DFT results

Calculations on LaSF (space group P4/nmm) with r²SCAN yield a shear modulus of 47.0 GPa, a Young's modulus of elasticity of 122 GPa, a Poisson's ratio σ of 0.29, a density of 5.51 g/cc, a bulk modulus of 98.6 GPa and a universal anisotropy of 0.11. As measured, it has a density of 5.54 g/cm³ (tetragonal PbFCl type, X-ray density).

With r²SCAN, we obtain for ScPdZn₃ (space group Pm3̄m, cubic) a shear modulus of 46.2 GPa, a Young's modulus of elasticity of 121 GPa, a Poisson's ratio σ of 0.31, a density of 7.18 g/cc, a bulk modulus of 107 GPa and a universal anisotropy of 2.0.

Calculations on NbZnGaAl (space group I4̄m2, tetragonal) with r²SCAN yield a shear modulus of 83.6 GPa, a Young's modulus of elasticity of 207 GPa, a Poisson's ratio σ of 0.24, a density of 6.76 g/cc, a bulk modulus of 133 GPa and a universal anisotropy of 2.1.

Calculations on K₂N₂SO₅ (space group Pnma, orthorhombic) with r²SCAN yield a shear modulus of 17.1 GPa, a Young's modulus of elasticity of 43.3 GPa, a Poisson's ratio σ of 0.27, a density of 2.58 g/cc, a bulk modulus of 31.4 GPa and a universal anisotropy of 0.60.

With r²SCAN, we obtain for Nd₃CuSnS₇ (space group P6₃, hexagonal) a shear modulus of 25.2 GPa, a Young's modulus of elasticity of 65.8 GPa, a Poisson's ratio σ of 0.31, a density of 5.08 g/cc, a bulk modulus of 52.4 GPa and a universal anisotropy of 2.7. When Nd3CuSnS7 (P63) is measured, the density is 5.267 g/cm³ (hexagonal, calculated from X-ray cell).

With r²SCAN, we obtain for Ta₂Cr₃Si (space group R3̄m, rhombohedral) a shear modulus of 145 GPa, a Young's modulus of elasticity of 365 GPa, a Poisson's ratio σ of 0.26, a density of 11.1 g/cc, a bulk modulus of 255 GPa and a universal anisotropy of 0.05.

With r²SCAN, we obtain for Er₂Co₃Si₅ (space group C2/c, monoclinic) a shear modulus of 94.4 GPa, a Young's modulus of elasticity of 235 GPa, a Poisson's ratio σ of 0.24, a density of 7.54 g/cc, a bulk modulus of 152 GPa and a universal anisotropy of 0.15.

With r2SCAN+rVV10, we obtain for Ba₄Bi₂O (space group P2₁/m, monoclinic) a shear modulus of 14.3 GPa, a Young's modulus of elasticity of 35.5 GPa, a Poisson's ratio σ of 0.24, a density of 5.99 g/cc, a bulk modulus of 20.8 GPa and a universal anisotropy of 1.8.

Calculations on KSb₂Se₄ (space group P1̄, triclinic) with r2SCAN+rVV10 yield a shear modulus of 9.5 GPa, a Young's modulus of elasticity of 24.7 GPa, a Poisson's ratio σ of 0.30, a density of 4.87 g/cc, a bulk modulus of 16.9 GPa and a universal anisotropy of 7.4.

Calculations on TaNbW₂ (space group P4/mmm, tetragonal) with r²SCAN yield a shear modulus of 73.5 GPa, a Young's modulus of elasticity of 201 GPa, a Poisson's ratio σ of 0.37, a density of 15.9 g/cc, a bulk modulus of 250 GPa and a universal anisotropy of 0.27.

Calculations on LaRuGeF (space group P4/nmm, tetragonal) with r²SCAN yield a shear modulus of 52.1 GPa, a Young's modulus of elasticity of 134 GPa, a Poisson's ratio σ of 0.29, a density of 7.58 g/cc, a bulk modulus of 103 GPa and a universal anisotropy of 0.43.

Calculations on GdNiAl₄Ge₂ (space group R3̄m, rhombohedral) with r²SCAN yield a shear modulus of 64.4 GPa, a Young's modulus of elasticity of 157 GPa, a Poisson's ratio σ of 0.22, a density of 5.24 g/cc, a bulk modulus of 93.5 GPa and a universal anisotropy of 0.18.

With r²SCAN, we obtain for CaLaIr₄Si₄ (space group P4/mmm, tetragonal) a shear modulus of 103 GPa, a Young's modulus of elasticity of 253 GPa, a Poisson's ratio σ of 0.23, a density of 10.3 g/cc, a bulk modulus of 149 GPa and a universal anisotropy of 0.29.

Calculations on BaPdPtAu₃ (space group P6̄m2, hexagonal) with r²SCAN yield a shear modulus of 40.8 GPa, a Young's modulus of elasticity of 109 GPa, a Poisson's ratio σ of 0.34, a density of 13.6 g/cc, a bulk modulus of 111 GPa and a universal anisotropy of 0.26.

With r2SCAN+rVV10, we obtain for Sr₄Bi₂O (space group I4mm, tetragonal) a shear modulus of 26.7 GPa, a Young's modulus of elasticity of 65.4 GPa, a Poisson's ratio σ of 0.22, a density of 5.96 g/cc, a bulk modulus of 38.1 GPa and a universal anisotropy of 0.44.

With r²SCAN, we obtain for Y₅Ru₄Ag (space group P4/mmm, tetragonal) a shear modulus of 44.0 GPa, a Young's modulus of elasticity of 115 GPa, a Poisson's ratio σ of 0.31, a density of 7.79 g/cc, a bulk modulus of 102 GPa and a universal anisotropy of 0.32.

Calculations on LaMg2GaGe (space group I4mm) with r²SCAN yield a shear modulus of 41.6 GPa, a Young's modulus of elasticity of 102 GPa, a Poisson's ratio σ of 0.22, a density of 4.85 g/cc, a bulk modulus of 61.7 GPa and a universal anisotropy of 0.10.

Calculations on Ti₃Nb₃Si₄ (space group Amm2, orthorhombic) with r²SCAN yield a shear modulus of 127 GPa, a Young's modulus of elasticity of 308 GPa, a Poisson's ratio σ of 0.22, a density of 5.75 g/cc, a bulk modulus of 182 GPa and a universal anisotropy of 0.12.

With r2SCAN+rVV10, we obtain for C₁₂H₁₄Cl₂ (space group P2₁/c, monoclinic) a shear modulus of 7.3 GPa, a Young's modulus of elasticity of 18.3 GPa, a Poisson's ratio σ of 0.26, a density of 1.49 g/cc, a bulk modulus of 12.3 GPa and a universal anisotropy of 3.3.

With r²SCAN, we obtain for Sc₄MgO (space group C2/c, monoclinic) a shear modulus of 34.3 GPa, a Young's modulus of elasticity of 87.9 GPa, a Poisson's ratio σ of 0.28, a density of 3.06 g/cc, a bulk modulus of 66.3 GPa and a universal anisotropy of 0.34.

Calculations on La₆ZnGa (space group I4/mmm, tetragonal) with r²SCAN yield a shear modulus of 20.8 GPa, a Young's modulus of elasticity of 51.9 GPa, a Poisson's ratio σ of 0.25, a density of 6.17 g/cc, a bulk modulus of 34.3 GPa and a universal anisotropy of 0.82.

Calculations on BaCaAs₂ (space group P6̄m2, hexagonal) with r2SCAN+rVV10 yield a shear modulus of 26.3 GPa, a Young's modulus of elasticity of 65.8 GPa, a Poisson's ratio σ of 0.25, a density of 4.37 g/cc, a bulk modulus of 44.1 GPa and a universal anisotropy of 0.12.

With r²SCAN, we obtain for Hf₆InSn (space group Pm3̄, cubic) a shear modulus of 55.2 GPa, a Young's modulus of elasticity of 143 GPa, a Poisson's ratio σ of 0.29, a density of 12.5 g/cc, a bulk modulus of 114 GPa and a universal anisotropy of 0.75.

Calculations on Y₁₂Fe₆Al (space group Im3̄, cubic) with r²SCAN yield a shear modulus of 28.4 GPa, a Young's modulus of elasticity of 72.5 GPa, a Poisson's ratio σ of 0.28, a density of 5.03 g/cc, a bulk modulus of 54.1 GPa and a universal anisotropy of 0.05.

With r2SCAN+rVV10, we obtain for K4OBr2 (space group I4/mmm) a shear modulus of 9.8 GPa, a Young's modulus of elasticity of 25.3 GPa, a Poisson's ratio σ of 0.29, a density of 2.60 g/cc, a bulk modulus of 19.9 GPa and a universal anisotropy of 1.5.

With r2SCAN+rVV10, we obtain for C9H8ClCoN3O3 (space group Cc) a shear modulus of 10.4 GPa, a Young's modulus of elasticity of 27.4 GPa, a Poisson's ratio σ of 0.32, a density of 1.84 g/cc, a bulk modulus of 16.5 GPa and a universal anisotropy of 11.

Calculations on La2Ag3Au2 (space group C2/m) with r²SCAN yield a shear modulus of 23.1 GPa, a Young's modulus of elasticity of 63.2 GPa, a Poisson's ratio σ of 0.36, a density of 10.1 g/cc, a bulk modulus of 77.7 GPa and a universal anisotropy of 0.72.

With r²SCAN, we obtain for Mg₆SnO₈ (space group Fm3̄m, cubic) a shear modulus of 101 GPa, a Young's modulus of elasticity of 244 GPa, a Poisson's ratio σ of 0.21, a density of 4.19 g/cc, a bulk modulus of 139 GPa and a universal anisotropy of 0.30.

Calculations on La₂HfSe₅ (space group Pnma, orthorhombic) with r²SCAN yield a shear modulus of 34.2 GPa, a Young's modulus of elasticity of 88.0 GPa, a Poisson's ratio σ of 0.29, a density of 7.06 g/cc, a bulk modulus of 65.5 GPa and a universal anisotropy of 0.69.

With r²SCAN, we obtain for Bi₆MgO₄(PO₄)₄ (space group P1̄, triclinic) a shear modulus of 38.0 GPa, a Young's modulus of elasticity of 96.6 GPa, a Poisson's ratio σ of 0.27, a density of 6.96 g/cc, a bulk modulus of 68.8 GPa and a universal anisotropy of 1.2.

Calculations on Ni₅SnS₂ (space group I4/mmm, tetragonal) with r2SCAN+rVV10 yield a shear modulus of 37.1 GPa, a Young's modulus of elasticity of 93.2 GPa, a Poisson's ratio σ of 0.26, a density of 6.93 g/cc, a bulk modulus of 54.9 GPa and a universal anisotropy of 2.2.

Calculations on Cu5AgAu6 (space group Immm) with r²SCAN yield a shear modulus of 28.7 GPa, a Young's modulus of elasticity of 80.9 GPa, a Poisson's ratio σ of 0.41, a density of 14.8 g/cc, a bulk modulus of 151 GPa and a universal anisotropy of 3.4.